Relaxed structures from a DFT study of N on As's site at the Ga core of the Lomer edge dislocation in GaAs (F-43m)

They can include metastable forms and reference structures, such as a clean host or a free molecule. Learned potentials proposed many of the starting structures, and made any amorphous part.

The defect in the dipole's cell (As279Ga280N), relaxed in r2SCAN:
560
Lattice="19.9079 -20.1493 -2.0116 19.9108 20.1493 1.9971 0 0 16.0337" pbc="T T T"
Ga 19.949 -18.003 -0.008
As 22.042 -16.566 -0.009
As 18.072 -16.511 -0.009
Ga 20.438 -12.252 -0.009
Ga 24.434 -12.292 -0.01
Ga 16.539 -12.137 -0.008
Ga 12.629 -11.979 -0.005
As 26.511 -10.887 -0.011
As 18.53 -10.755 -0.008
As 22.454 -10.818 -0.01
As 10.614 -10.675 -0.005
As 14.631 -10.672 -0.006
Ga 8.628 -6.674 -0.011
Ga 12.563 -6.631 0.024
Ga 16.498 -6.574 -0.012
Ga 20.362 -6.476 -0.008
Ga 24.374 -6.47 -0.01
Ga 28.469 -6.38 -0.011
Ga 32.59 -6.379 -0.012
As 10.571 -5.31 0.032
As 14.505 -5.236 -0.016
As 18.346 -5.037 -0.007
As 22.312 -5.029 -0.009
As 26.354 -4.977 -0.011
As 34.706 -4.976 -0.013
As 30.529 -4.857 -0.013
Ga 5.56 -0.812 -0.002
Ga 15.635 -0.821 -0.006
Ga 1.552 -0.743 -0.002
Ga 19.672 -0.743 -0.008
Ga 23.718 -0.7 -0.01
Ga 37.333 -0.699 -0.014
Ga 27.815 -0.622 -0.011
Ga 33.238 -0.622 -0.013
As 6.801 -5.136 0.063
Ga 11.769 -1.283 0.052
As 7.785 0.428 0.061
Ga 9.328 -1.47 0.333
As 19.561 -19.408 1.994
Ga 18.289 -15.094 1.996
Ga 22.257 -15.145 1.996
As 20.328 -13.675 1.996
As 24.349 -13.745 1.996
As 16.473 -13.515 1.998
Ga 18.527 -9.363 1.997
Ga 22.454 -9.371 1.995
Ga 26.5 -9.397 1.994
Ga 10.61 -9.332 1.999
Ga 14.619 -9.325 1.998
As 8.608 -8.013 2
As 12.613 -8.01 1.998
As 16.576 -7.935 1.998
As 20.468 -7.902 1.996
As 24.462 -7.932 1.994
As 28.512 -7.878 1.993
Ga 10.432 -3.881 2
Ga 14.383 -3.909 1.998
Ga 7.236 -3.628 2
Ga 18.134 -3.622 1.996
Ga 22.118 -3.597 1.995
Ga 26.217 -3.521 1.993
Ga 34.854 -3.521 1.991
Ga 30.532 -3.364 1.992
N 8.908 -2.617 1.999
As 12.429 -2.578 1.999
As 5.285 -2.212 2.002
As 16.07 -2.217 1.996
As 20.029 -2.15 1.996
As 24.049 -2.119 1.995
As 37.03 -2.122 1.99
As 28.222 -2.026 1.993
As 32.844 -2.027 1.991
Ga 8.152 1.902 2.001
Ga 13.02 1.91 1.998
Ga 4.05 2.095 2.003
Ga 17.167 2.098 1.996
Ga 21.184 2.144 1.995
Ga 25.125 2.203 1.995
Ga 35.924 2.205 1.989
Ga 28.792 2.679 1.993
Ga 32.259 2.679 1.991
As 10.598 3.104 1.999
As 6.231 3.467 2.001
As 14.977 3.458 1.998
As 19.09 3.581 1.997
As 23.063 3.634 1.996
As 26.768 3.929 1.993
As 34.281 3.931 1.991
As 30.525 4.276 1.992
Ga 8.601 7.716 2
Ga 12.635 7.716 1.999
Ga 16.713 7.864 1.998
Ga 20.71 7.905 1.996
Ga 24.6 8.006 1.995
Ga 28.512 8.168 1.993
As 10.618 9.241 2
As 14.633 9.264 1.999
As 18.693 9.337 1.998
As 22.62 9.403 1.997
As 26.506 9.469 1.994
Ga 24.71 13.647 2.034
Ga 16.781 13.683 2
Ga 20.8 13.681 2.001
As 18.846 15.126 1.999
As 22.817 15.124 1.999
Ga 9.327 -1.47 3.666
As 6.801 -5.136 3.937
Ga 11.768 -1.282 3.946
As 7.784 0.428 3.94
Ga 19.954 -18.007 3.999
As 22.051 -16.572 3.999
As 18.076 -16.513 3.999
Ga 20.438 -12.252 4.001
Ga 24.433 -12.292 4
Ga 16.539 -12.137 4.002
Ga 12.629 -11.979 4.002
As 26.511 -10.889 3.998
As 18.53 -10.755 4.002
As 22.454 -10.818 4
As 10.614 -10.675 4.003
As 14.631 -10.672 4.002
Ga 8.628 -6.674 4.012
Ga 12.564 -6.631 3.973
Ga 16.499 -6.574 4.007
Ga 20.362 -6.477 4
Ga 24.374 -6.471 3.998
Ga 28.469 -6.38 3.997
Ga 32.59 -6.379 3.996
As 10.571 -5.311 3.967
As 14.506 -5.235 4.012
As 18.347 -5.037 4
As 22.313 -5.029 3.999
As 26.354 -4.977 3.998
As 34.706 -4.976 3.996
As 30.529 -4.857 3.997
Ga 5.559 -0.812 4.006
Ga 15.634 -0.822 3.999
Ga 1.552 -0.743 4.007
Ga 19.672 -0.743 3.999
Ga 23.718 -0.7 3.999
Ga 37.333 -0.699 3.994
Ga 27.815 -0.622 3.997
Ga 33.238 -0.622 3.995
As 13.413 0.507 3.993
As 3.678 0.692 4.006
As 17.525 0.688 3.998
As 21.572 0.741 3.999
As 25.616 0.814 3.999
As 35.435 0.815 3.993
As 29.282 1.341 3.997
As 31.77 1.341 3.995
Ga 10.614 4.629 4
Ga 6.406 4.901 4.007
Ga 14.827 4.904 4
Ga 18.884 5.008 4
Ga 22.85 5.051 4
Ga 26.68 5.302 3.998
Ga 34.372 5.304 3.995
Ga 30.526 5.575 3.996
As 8.581 6.21 4.004
As 12.65 6.21 4.003
As 16.793 6.408 4.001
As 20.815 6.478 4
As 24.665 6.627 3.998
As 28.516 6.834 3.997
As 32.535 6.835 3.995
Ga 10.62 10.746 4.004
Ga 14.649 10.755 4.003
Ga 18.698 10.784 4.002
Ga 22.628 10.801 3.999
Ga 26.525 10.814 3.998
As 16.687 12.221 4.003
As 24.585 12.23 3.998
As 12.635 12.273 4.003
As 20.683 12.254 4.001
Ga 23.101 16.527 4
Ga 19.068 16.558 4.001
As 21.181 17.994 4
As 8.776 -2.494 5.899
As 19.555 -19.404 6.005
Ga 18.291 -15.095 6.004
Ga 22.261 -15.149 6.003
As 24.361 -13.763 5.994
As 20.331 -13.677 6.004
As 16.475 -13.517 6.006
Ga 18.527 -9.364 6.009
Ga 22.454 -9.374 6.005
Ga 26.5 -9.399 6.002
Ga 10.616 -9.329 6.005
Ga 14.605 -9.311 5.996
As 8.607 -8.018 6.01
As 12.602 -7.982 5.985
As 16.574 -7.936 6.011
As 20.468 -7.904 6.005
As 24.462 -7.933 6.003
As 28.512 -7.879 6.002
Ga 10.583 -4.031 6.004
Ga 6.86 -3.876 6.004
Ga 14.362 -3.849 5.998
Ga 18.146 -3.623 6.003
Ga 22.122 -3.596 6.003
Ga 26.217 -3.521 6.002
Ga 34.836 -3.52 6
Ga 30.527 -3.361 6.001
As 12.403 -2.507 5.984
As 5.131 -2.222 6.005
As 16.093 -2.209 6.003
As 20.037 -2.148 6.003
As 24.052 -2.119 6.003
As 36.997 -2.118 5.998
As 28.22 -2.025 6.002
As 32.831 -2.025 5.999
Ga 8.22 1.828 5.971
Ga 13.032 1.901 5.998
Ga 4.062 2.089 6.008
Ga 17.172 2.096 6.002
Ga 21.187 2.144 6.003
Ga 25.127 2.203 6.003
Ga 35.926 2.204 5.997
Ga 28.793 2.679 6.001
Ga 32.26 2.679 6
As 10.617 3.094 6.002
As 6.274 3.417 5.983
As 14.982 3.456 6.001
As 19.093 3.581 6.003
As 23.065 3.634 6.004
As 26.769 3.929 6.002
As 34.283 3.93 5.999
As 30.526 4.275 6.001
Ga 8.602 7.714 6.008
Ga 12.635 7.715 6.007
Ga 16.713 7.863 6.005
Ga 20.71 7.905 6.004
Ga 24.6 8.006 6.002
Ga 28.512 8.168 6.002
As 10.618 9.24 6.008
As 14.633 9.263 6.007
As 18.693 9.336 6.005
As 22.62 9.403 6.001
As 26.506 9.469 6.002
Ga 24.71 13.647 5.963
Ga 16.781 13.683 6.005
Ga 20.8 13.681 6.001
As 18.846 15.126 6.003
As 22.817 15.124 6.001
Ga 19.949 -18.003 8.01
As 22.047 -16.571 8.008
As 18.072 -16.51 8.01
Ga 20.44 -12.254 8.01
Ga 24.443 -12.31 8.007
Ga 16.535 -12.132 8.007
Ga 12.63 -11.977 8.01
As 26.512 -10.893 8.006
As 18.531 -10.756 8.012
As 22.462 -10.829 8.007
As 10.616 -10.671 8.01
As 14.627 -10.663 8.003
Ga 8.627 -6.678 8.015
Ga 12.585 -6.663 8.006
Ga 16.485 -6.556 8.008
Ga 20.361 -6.477 8.007
Ga 24.374 -6.47 8.006
Ga 28.467 -6.38 8.005
Ga 32.584 -6.38 8.004
As 10.6 -5.353 8.012
As 6.729 -5.222 8.014
As 14.489 -5.212 8.005
As 18.347 -5.036 8.008
As 22.312 -5.029 8.007
As 26.353 -4.977 8.006
As 34.696 -4.977 8.004
As 30.525 -4.856 8.005
Ga 9.391 -1.244 7.962
Ga 11.825 -1.243 8.001
Ga 5.547 -0.837 8.01
Ga 15.67 -0.82 8.009
Ga 1.54 -0.744 8.016
Ga 19.686 -0.743 8.008
Ga 23.724 -0.699 8.007
Ga 37.325 -0.699 8.003
Ga 27.817 -0.622 8.006
Ga 33.234 -0.621 8.004
As 7.743 0.516 8.009
As 13.472 0.526 8.006
As 3.678 0.689 8.014
As 17.549 0.695 8.008
As 21.581 0.744 8.008
As 25.62 0.815 8.008
As 35.431 0.817 8.002
As 29.282 1.342 8.006
As 31.77 1.343 8.005
Ga 10.614 4.622 8.009
Ga 6.42 4.873 7.997
Ga 14.828 4.901 8.007
Ga 18.885 5.008 8.007
Ga 22.851 5.052 8.007
Ga 26.68 5.304 8.006
Ga 34.373 5.304 8.003
Ga 30.527 5.576 8.005
As 8.584 6.203 8.009
As 12.65 6.206 8.009
As 16.793 6.407 8.008
As 20.815 6.478 8.007
As 24.665 6.629 8.006
As 28.517 6.835 8.007
As 32.536 6.836 8.004
Ga 10.619 10.744 8.012
Ga 14.649 10.754 8.01
Ga 18.699 10.784 8.008
Ga 22.64 10.816 7.993
Ga 26.516 10.818 8.004
As 16.687 12.221 8.009
As 12.635 12.272 8.012
As 20.684 12.256 8.005
As 24.595 12.257 7.976
Ga 22.992 16.53 8.011
Ga 19.02 16.554 8.01
As 21.099 18.002 8.008
As 19.555 -19.405 10.013
Ga 18.287 -15.09 10.014
Ga 22.261 -15.15 10.013
As 24.361 -13.763 10.019
As 20.331 -13.678 10.013
As 16.47 -13.51 10.015
Ga 18.522 -9.356 10.013
Ga 22.454 -9.374 10.008
Ga 26.499 -9.399 10.009
Ga 10.615 -9.331 10.016
Ga 14.616 -9.324 10.014
As 8.604 -8.021 10.017
As 12.615 -8.004 10.015
As 16.568 -7.925 10.014
As 20.468 -7.903 10.011
As 24.461 -7.933 10.01
As 28.51 -7.879 10.009
Ga 10.602 -4.023 10.016
Ga 6.851 -3.861 10.017
Ga 14.375 -3.858 10.015
Ga 18.153 -3.624 10.013
Ga 22.125 -3.597 10.011
Ga 26.217 -3.521 10.01
Ga 34.832 -3.521 10.008
Ga 30.525 -3.362 10.009
As 8.787 -2.498 10.016
As 12.427 -2.507 10.016
As 5.119 -2.22 10.019
As 16.103 -2.212 10.013
As 20.043 -2.148 10.013
As 24.054 -2.119 10.011
As 36.994 -2.119 10.007
As 28.221 -2.025 10.01
As 32.829 -2.025 10.008
Ga 8.193 1.896 10.018
Ga 13.048 1.902 10.014
Ga 4.056 2.087 10.02
Ga 17.179 2.099 10.014
Ga 21.19 2.145 10.013
Ga 25.128 2.205 10.013
Ga 35.924 2.206 10.007
Ga 28.792 2.68 10.01
Ga 32.26 2.681 10.009
As 10.617 3.099 10.016
As 6.247 3.45 10.018
As 14.99 3.462 10.015
As 19.098 3.586 10.015
As 23.067 3.637 10.013
As 26.769 3.932 10.011
As 34.282 3.932 10.009
As 30.526 4.277 10.01
Ga 8.601 7.708 10.017
Ga 12.634 7.711 10.015
Ga 16.713 7.862 10.013
Ga 20.713 7.909 10.007
Ga 24.597 8.008 10.01
Ga 28.511 8.174 10.008
As 10.617 9.236 10.016
As 14.632 9.262 10.014
As 18.692 9.337 10.012
As 22.621 9.412 10
As 26.503 9.472 10.009
Ga 24.649 13.588 10.007
Ga 16.769 13.68 10.015
Ga 20.779 13.674 10.013
As 18.827 15.122 10.013
As 22.789 15.112 10.011
Ga 19.953 -18.006 12.018
As 22.051 -16.572 12.017
As 18.075 -16.512 12.017
Ga 20.437 -12.252 12.015
Ga 24.433 -12.291 12.013
Ga 16.534 -12.131 12.022
Ga 12.629 -11.977 12.02
As 26.511 -10.888 12.014
As 18.528 -10.754 12.015
As 22.453 -10.818 12.014
As 10.616 -10.67 12.022
As 14.626 -10.662 12.026
Ga 8.628 -6.679 12.02
Ga 12.585 -6.663 12.024
Ga 16.485 -6.556 12.02
Ga 20.362 -6.478 12.016
Ga 24.374 -6.471 12.014
Ga 28.467 -6.38 12.013
Ga 32.584 -6.38 12.012
As 10.6 -5.353 12.02
As 6.729 -5.222 12.02
As 14.49 -5.213 12.025
As 18.348 -5.037 12.017
As 22.312 -5.029 12.016
As 26.353 -4.978 12.014
As 34.696 -4.977 12.012
As 30.525 -4.857 12.013
Ga 11.824 -1.243 12.031
Ga 5.547 -0.837 12.028
Ga 15.67 -0.821 12.018
Ga 1.541 -0.744 12.024
Ga 19.686 -0.743 12.017
Ga 23.723 -0.7 12.016
Ga 37.325 -0.7 12.011
Ga 27.816 -0.622 12.014
Ga 33.234 -0.622 12.013
As 7.743 0.516 12.027
As 13.472 0.526 12.023
As 3.678 0.688 12.026
As 17.549 0.695 12.018
As 21.581 0.744 12.017
As 25.62 0.815 12.016
As 35.431 0.817 12.011
As 29.282 1.341 12.014
As 31.77 1.342 12.013
Ga 10.615 4.623 12.023
Ga 6.42 4.874 12.038
Ga 14.829 4.902 12.022
Ga 18.889 5.014 12.019
Ga 22.85 5.055 12.017
Ga 26.68 5.308 12.015
Ga 34.372 5.306 12.013
Ga 30.526 5.579 12.014
As 8.584 6.204 12.024
As 12.651 6.207 12.022
As 16.794 6.409 12.02
As 20.819 6.488 12.018
As 24.665 6.632 12.016
As 28.516 6.84 12.014
As 32.536 6.838 12.013
Ga 10.617 10.744 12.02
Ga 14.644 10.753 12.019
Ga 18.691 10.782 12.018
Ga 22.617 10.791 12.016
Ga 26.513 10.815 12.015
As 16.68 12.219 12.019
As 20.674 12.25 12.017
As 24.566 12.221 12.015
As 12.631 12.271 12.02
Ga 22.982 16.52 12.017
Ga 19.014 16.553 12.018
As 21.095 18 12.017
Ga 9.391 -1.244 12.07
As 19.561 -19.408 14.023
Ga 18.289 -15.094 14.021
Ga 22.257 -15.145 14.019
As 20.328 -13.674 14.019
As 24.349 -13.745 14.017
As 16.473 -13.516 14.022
Ga 18.526 -9.364 14.019
Ga 22.452 -9.371 14.019
Ga 26.499 -9.397 14.018
Ga 10.616 -9.329 14.028
Ga 14.604 -9.31 14.033
As 8.607 -8.018 14.025
As 12.601 -7.982 14.045
As 16.574 -7.936 14.017
As 20.466 -7.902 14.021
As 24.462 -7.932 14.019
As 28.512 -7.877 14.018
Ga 10.582 -4.031 14.028
Ga 6.86 -3.876 14.029
Ga 14.362 -3.85 14.032
Ga 18.146 -3.624 14.022
Ga 22.122 -3.597 14.02
Ga 26.216 -3.521 14.018
Ga 34.836 -3.52 14.016
Ga 30.527 -3.362 14.017
As 12.404 -2.508 14.048
As 5.131 -2.222 14.033
As 16.094 -2.21 14.024
As 20.037 -2.149 14.022
As 24.052 -2.119 14.02
As 36.997 -2.119 14.016
As 28.22 -2.025 14.019
As 32.831 -2.025 14.017
Ga 13.032 1.901 14.031
Ga 4.063 2.089 14.031
Ga 17.173 2.097 14.023
Ga 21.187 2.145 14.021
Ga 25.127 2.205 14.02
Ga 35.926 2.205 14.015
Ga 28.792 2.68 14.018
Ga 32.26 2.68 14.017
As 10.617 3.094 14.031
As 14.983 3.456 14.028
As 19.094 3.584 14.022
As 23.065 3.636 14.021
As 26.769 3.931 14.018
As 34.283 3.931 14.017
As 30.526 4.277 14.017
Ga 8.601 7.714 14.026
Ga 12.635 7.715 14.025
Ga 16.714 7.864 14.025
Ga 20.713 7.91 14.027
Ga 24.597 8.009 14.021
Ga 28.511 8.174 14.021
As 10.618 9.241 14.025
As 14.633 9.264 14.024
As 18.693 9.338 14.025
As 22.622 9.412 14.032
As 26.502 9.473 14.022
Ga 24.649 13.588 14.023
Ga 16.769 13.68 14.023
Ga 20.779 13.674 14.022
As 18.827 15.122 14.022
As 22.789 15.112 14.023
As 8.776 -2.494 14.133
Ga 8.219 1.828 14.064
As 6.274 3.417 14.053
As 13.413 0.507 16.035
As 3.679 0.692 16.033
As 17.525 0.689 16.027
As 21.572 0.742 16.025
As 25.616 0.814 16.024
As 35.435 0.815 16.02
As 29.281 1.341 16.022
As 31.77 1.341 16.021
Ga 10.613 4.629 16.032
Ga 6.406 4.901 16.028
Ga 14.827 4.904 16.029
Ga 18.884 5.008 16.027
Ga 22.85 5.052 16.026
Ga 26.679 5.304 16.023
Ga 34.371 5.305 16.021
Ga 30.526 5.576 16.021
As 8.581 6.21 16.03
As 12.649 6.21 16.029
As 16.793 6.409 16.028
As 20.815 6.478 16.027
As 24.665 6.629 16.024
As 28.516 6.835 16.022
As 32.535 6.836 16.021
Ga 10.619 10.746 16.029
Ga 14.649 10.756 16.029
Ga 18.699 10.785 16.029
Ga 22.641 10.817 16.039
Ga 26.516 10.818 16.026
As 16.687 12.221 16.029
As 12.635 12.273 16.029
As 20.685 12.256 16.03
Ga 22.992 16.53 16.023
Ga 19.02 16.554 16.026
As 21.099 18.001 16.026
As 24.596 12.257 16.054
